## MgCd2ZnTe3S [P1]
LDA results
remark: doubtful: it includes the strain energy of another functional's geometry
energy of mixing from MgCd2ZnTe4 and MgCd2ZnS4 in the I-4 structure: 20.45 meV/atom